Simulation summary

DFT-PBE run on MgPb in R-3m, (11-20) surface, 3.6 Å film finished: mean distance to the nearest neighbour = 2.929 Å, distance between the film's outermost nuclei = 1.946 Å, shortest distance between two atoms = 2.929 Å
DFT-PBE run on YTi2Ga4 in I4/mmm, Si replacing Ga (Si(Ga)), 25% Si finished: density of states within about 0.4 eV of the Fermi level = 0.696 states/eV per atom
DFT-PBEsol run on Si2CGe in R3m, (11-20) slab, 8.4 Å film finished: mean distance to the nearest neighbour = 2.018 Å, distance between the film's outermost nuclei = 8.272 Å, shortest distance between two atoms = 1.831 Å
HSE06@PBE run on β-silicon carbide, (110) slab, 13.9 Å film, hydrogen-capped finished: ionization potential = 5.65 eV
DFT (LDA) run on zirconium nitride bromide, atomically thin sheet finished: electron affinity = 4.81 eV
DFT-PBEsol run on rock-salt YAs in Fm-3m finished: lattice constant a = 5.750 Å [expt.: a = 5.786 Å (NaCl type)]
revPBE run on Sc3CuS3TeSe in P-6 (remark: doubtful: it includes the strain energy of another functional's geometry) finished: energy of mixing from Sc3CuS3Se2 and Sc3CuS3Te2 in the P-62m structure = -3.228 meV/atom
PW91 run on In2B2AsP3 in Pm, Cd replacing In (Cd(In)) (next to 4 P), 12.5% Cd finished: calculated gap between filled and empty levels = 0.000 eV
DFT-PBEsol run on In3AlP3As in P3m1, Si substituting for P (next to 1 Al and 3 In), 16.7% Si (remark: doubtful) finished: net spin moment of the cell = 0.376 μB, largest spin moment on one atom = 0.091 μB
PBE0+D3(BJ)-ATM run on K2La2Zr3SnO12 in I4mm (remark: doubtful: it includes the strain energy of another functional's geometry) finished: energy of mixing from KLaSn2O6 and KLaZr2O6 in the P4/mmm structure = -8.987 meV/atom
PET-OMat-S (machine-learned potential) run on Na3BP2 in P21/c, Se replacing P (Se(P)) (site 2 of 2), 1 in 8 finished: substitution energy = -0.07 eV
r2SCAN+D3(BJ) run on InGaNAs in R3m (remark: doubtful) finished: mean Fermi velocity = 3.595 10⁵ m/s
DFT-PBE run on NaMnH4 in Cmmm, (010) slab, 10.2 Å film finished: net moment = 0.48 μB per atom
DFT-PBE run on TiVSi4 in P2/c, (001) slab, 6.1 Å film finished: net moment = 0.15 μB per atom
PET-OMAD-S (machine-learned potential) run on CuTe2I in P21/c, (100) slab, 7.9 Å film finished: surface energy = 0.50 J/m²
DFT-r2SCAN run on ScBi2AlO6 in R3 finished: calculated band gap = 3.39 eV
rVV10 run on WMo3Se6Te2 in P3m1, neutral missing Te atom (v(Te)) (site 2 of 2), 36-atom cell, from the pure elements (remark: doubtful: it includes the strain energy of another functional's geometry) finished: defect formation energy = 1.15 eV
DFT-PBE run on Mn2SbBi in P-6m2 finished: net moment = 1.68 μB per atom
AM05 run on BiRuO3 in R3c, Sn replacing Bi (Sn(Bi)), 1 in 6 (remark: doubtful: it includes the strain energy of another functional's geometry) finished: substitution energy = -0.38 eV
DFT-PBE run on B19 MoPt, (100) slab, 6.8 Å film finished: mean distance to the nearest neighbour = 2.706 Å, distance between the film's outermost nuclei = 4.436 Å, shortest distance between two atoms = 2.678 Å
DFT-PBEsol run on ordered In0.25Al0.75N in P3m1, neutral missing N atom (v(N)) (site 1 of 4), 32-atom cell finished: calculated gap between filled and empty levels = 0.000 eV
r2SCAN+rVV10 run on Ni2GeSi in Pmc21 finished: density of states within about 0.2 eV of the Fermi level = 0.285 states/eV per atom
LAK run on ordered Ge0.7Si0.3 in Cm, Sb replacing Si (Sb(Si)) (next to 3 Ge and 1 Si), 1 in 9 (remark: doubtful: it includes the strain energy of another functional's geometry) finished: substitution energy = 1.22 eV
DFT-PBE run on LiZrNbCu in Pmm2 finished: bulk modulus = 94 GPa